Simulation summary

scalar-relativistic Hartree-Fock gives a neutral S atom interacting with a neutral Cd atom in vacuum (spin-polarized (unrestricted), lowest state found) (remark: unlike r2SCAN's) a net number of unpaired electrons at 2 Å of 2 and a net number of unpaired electrons at 2.2 Å of 2.

HSE06 predicts that a Ga-on-Sn substitution (Ga_Sn) in cassiterite (stannic oxide) (remark: the carriers may be the host's own; a charge may not be stable; not checked against measurements) has a highest stable defect charge state of 1 e.

r2SCAN+rVV10 + harmonic transition-state theory on rescaled r2SCAN geometries and vibrations predicts that interstitial O diffusion in titanium diboride (P6/mmm, No. 191) (along the fastest diffusion direction, in the (001) plane) (remark: not checked against measurements; most of the impurity would be trapped at vacancies, so a measured diffusivity would be lower) has a log10 of the diffusion coefficient in m²/s at 100 °C of -17.3, a log10 of the diffusion coefficient in m²/s at 400 °C of -12.6, a log10 of the diffusion coefficient in m²/s at 800 °C of -10.4, an activation energy for diffusion from the Arrhenius slope at 400 °C of 0.78 eV and a log₁₀ of the diffusivity prefactor in m²/s at 400 °C of -6.7.

r²SCAN predicts that monoclinic (P21/c) HfO2 with Sc on 3.12% of the cation sites and H on 1.56% of the anion sites (stress-free, one quasi-random Hf31ScO63H cell) (remark: not checked against measurements) has an average high-frequency dielectric constant ε∞ of 4.55.

r²SCAN gives an extra Li atom in amorphous hydrogenated SiC (SiC:H) containing 42% H (charge state +1, averaged over cells) (remark: the glass is a bond-switching model) a total magnetisation at the starting point of the migration path of 0 Bohr magnetons, a first-neighbor distance of Li at the starting point of the migration path of 1.89 Å and an E_strain of the glass (initial state of migration) of -0.18 eV.

ωB97M-V/SMD//B3LYP-D4 with no outer waters gives aqueous [Co(C2H4N4)(H2O)5]²⁺ (octahedral, quartet, ligand bound by 1 ring N, protonated at ring N; ligand, in any protonation state: 3-amino-1,2,4-triazole) an intrinsic atomic orbital partial charge on cobalt of 1.42 e, an intrinsic atomic orbital charge on the 3-amino-1,2,4-triazole ligand of 0.12 e, an average IAO charge per water ligand of 0.09 e, an intrinsic atomic orbital (IAO) charge of the most positive hydrogen of 0.436 e and a spin population at the Co center of 2.79.

r²SCAN predicts that nisbite (nickel diantimonide) (geometry optimized at the r²SCAN level, axis convention c < a < b) has a ballistic-limit conductance per cross-sectional area, current crossing the (111) plane of 0.527 ×10¹⁵ S/m².

r2SCAN+SOC + Boltzmann transport with a constant mean free path predicts that C15 ZrMo₂ (Fd3̄m, No. 227) (r2SCAN-relaxed structure) (remark: the same calculation in r2SCAN missed its lab check) has a 295 K ordinary Hall coeff. (low field, − for electrons, + for holes) of 0.200 ×10⁻¹⁰ m³/C.

GGA-PBEsol gives vacancy-mediated Ni diffusion on the Ag sublattice in elemental silver (path: the lowest for long-range travel) an E_mig of 1.02 eV.

PBEsol on rescaled r2SCAN geometries gives an isolated [010] nanowire with a diameter of 0.86 nm, made of platinum silicide (Pnma, No. 62) (14 atoms/cell, cell formula Pt₇Si₇) (remark: partly reconstructed from the ideal cut) a N(EF) of 0.399 states/(eV atom).

optB88-vdW//rev-vdW-DF2 gives the reaction TiBr4* → TiBr3* + Br* on Si-terminated C54-TiSi2(111) precovered with 10.3 Cl per nm² (1.36 nm² cell) (remark: the same calculation in rev-vdW-DF2 missed its lab check on clean surfaces' barriers; the layer has a lower arrangement that the search missed; the saddle has no imaginary mode on a rigid slab; the surface itself rearranges; counts from the reactant's rearranged layer; the top may be too high, as its layer is in a higher form than the reactant's; may include a further rebuilding of the surface) a transition-state energy referenced to the vapor-phase reactant of 0.41 eV.

PBEsol on HSE06 geometries predicts that an Y-on-Si substitution (Y_Si) in β-silicon nitride (charge 0, spin 1/2, about Cs symmetry, nucleus: Si with 4 N at 1.71 to 1.75 Å, 1.73 Å from the atom with the most spin) has an integrated spin magnetization in the atom's Voronoi volume of 0.000 electrons.

r2SCAN+SOC + Boltzmann transport with a constant relaxation time predicts that WNiP2 (P63/mmc) (r2SCAN structure) (remark: the same calculation in r2SCAN missed its lab check on Hall coefficients for a constant mean free path) has a normal Hall coefficient at 295 K (low field along a, negative for n-type conduction) of 3.46 ×10⁻¹⁰ m³/C, an ordinary Hall coefficient R0 in the low-field limit (T = 295 K, H ∥ c, negative for electrons) of -8.92 ×10⁻¹⁰ m³/C and a direction-averaged ordinary low-field Hall coefficient RH at 295 K (negative for electrons) of -0.666 ×10⁻¹⁰ m³/C.

rev-vdW-DF2//r2SCAN+rVV10 predicts that the reaction [C4H9S]* + AlCl3 → Cl* + [C4H9S]AlCl2* at a full inhibitor layer of butanethiol (bound by BuSH → C4H9S* + ½ H2; 6.1 per nm²), less one molecule per cell, on bare Cu(111) (1.48 nm² cell) (remark: not checked against measurements; the top may be a constrained point on the way into the layer) has an ETS relative to the separated reactants of -0.14 eV.

RPBE gives C substituting for Al in an off-center position in Al₂Lu (Fd3̄m, No. 227) (remark: not checked against measurements) an E_f − E_f,min for C sites, Al-rich limit bounded by zero native defect formation energy of 1.75 eV, an E_f − E_f,min for C sites, Lu-rich limit bounded by zero native defect formation energy of 0.76 eV and a relative formation energy of C (most stable site = 0) at chemical potentials midway between the two limits of 1.25 eV.

r2SCAN+rVV10 predicts that a C atom (in C3H9O3Si; bonded to 3 H and O; one of 3 alike) of the adsorbed product of the step O-H* + SiPh(OMe)3 → O-Si(OMe)3* + C6H6 on (101) surface of α-cristobalite SiO₂ with a single-silanol density of 4.9 nm⁻² (0.61 nm⁻² coverage) (remark: the product may have lower forms) has a C–H bond length of 1.09 Å, a C–O bond length of 1.43 Å and a vertical position with respect to the top non-H surface atom prior to adsorption of 2.0 Å.

optB88-vdW//r2SCAN+rVV10 predicts that the reaction O-[C2H5]* + MoO2Cl2 → O-MoO2Cl* + [C2H5]Cl at a full inhibitor layer of iodoethane (bound by EtI + H* → C2H5* + HI; 4.5 per nm²) on OH-terminated amorphous Al₂O₃ (7.2 OH nm⁻²) (1.11 nm² periodic slab model) (remark: not checked against measurements; from a constrained structure, not a true saddle; one patch of a glass that a learned potential made; the slab has a lower form) has an ETS relative to the separated reactants of 0.45 eV and an activation energy from the adsorbed state of 1.49 eV.

PBE0-D3(BJ) gives the gas-phase reaction AlH2(OMe) → AlH + MeOH (remark: not checked against measurements) a reaction enthalpy at 298 K of 249.6 kJ/mol and an entropy of reaction, ΔS_rxn (T = 298 K, P = 1 bar) of 131 J/(mol K).

HSE06 gives a near-interfacial O vacancy in the Al₂O₃/In₀.₅Ga₀.₅As(001) heterostructure (As-terminated substrate) (3.6 Å into the amorphous Al2O3 from interface 1, the upper As-terminated (001) face of In0.5Ga0.5As against Al2O3, at a site bonded to 3 Al) (remark: one site in one model; shallow levels aren't counted) a stable charge state across the In₀.₅Ga₀.₅As band gap of 0.00 e.

ωB97M-V/SMD//B3LYP-D4 predicts that Si nitride Si-N scission by HF (Si(NH₂)₃-NHSiF₃ cluster, aqueous phase) (microsolvated by 3 extra waters, 1 mol/L etchant, associative route) (remark: this method missed its lab check; probably overstates the barrier, as another protonated group would leave first; ωB97M-V's Si-N barriers are far below those from measured etch rates) has a Gibbs free energy barrier at 25 °C (largest rise from the reactants or any preceding minimum) of 86.9 kJ/mol, a log10 k (Eyring, per bond, k in s⁻¹, 25 °C, 1 M etchant) of -2.4 and a decimal logarithm of the second-order Eyring rate coefficient per bond in dm³ mol⁻¹ s⁻¹ at 25 °C and infinite dilution of 7.2.

harmonic transition-state theory on rev-vdW-DF2 gives the reaction Al(acac)(CH3)* → Al(CH3)* + acac* on Ru(0001) (acac: acetylacetonate) (remark: this method missed its lab check on barriers) a log10 k_fwd (s⁻¹) at 200 °C of 1.9, a log10 k_fwd (s⁻¹) at 300 °C of 4.0, a log10 k_fwd (s⁻¹) at 400 °C of 5.5 and a base-10 logarithm of the per-site reverse rate constant in s⁻¹ at 300 °C and unit coverages of 10.6.

PBE0-D3(BJ)/SMD//B3LYP-D4 predicts that the breaking of the Si-N bond by OH⁻(aq) in SiN_x modeled as the cluster Si(OH)₃-NHSiF₃ (microsolvated by 3 extra waters, 1 mol/L etchant, associative route) (remark: this method missed its lab check; the change with temperature is unreliable; a lower path may exist; ωB97M-V's Si-N barriers are far below those from measured etch rates) has a log10 k (Eyring, per bond, k in s⁻¹, 80 °C, 1 M etchant) of -0.4.

a mean-field microkinetic model on rev-vdW-DF2 (worse than guessing on published processes) gives thermal ALD of RhSi on silicon-terminated RhSi(011) (MnP structure type, b < a < c) with [RhCl(PF₃)₂]2 as the precursor followed by SiH₄ as the co-reactant (doses: 10 Pa for 2 s then 100 Pa for 10 s, with 5 s purges) (remark: this model missed its lab check; growth from the precursor alone may be false; some by-products' volatility is assumed; saturation is unsure, as dense layers rebuild the surface; no growth of RhSi; that may be false, as this functional puts deposition too far uphill) a net number of Rh atoms deposited per unit area per cycle at 100 °C of 0.00 atoms/nm² and a net number of Si atoms deposited per unit area per cycle at 100 °C of 0.00 atoms/nm².

HISS predicts that interstitial H atom in the vicinity of the a-ZrO₂/a-Al₂O₃ interface (on the a-ZrO₂ side, 5.8 Å from interface 2, bonds: 1 O at charge +1, 2 Zr at charge -1) (remark: one site in one model; the same calculation in HSE06 missed its lab check) has a Fermi level above the amorphous ZrO₂ VBM at which charge states +1 and -1 have equal formation energy of 4.64 eV.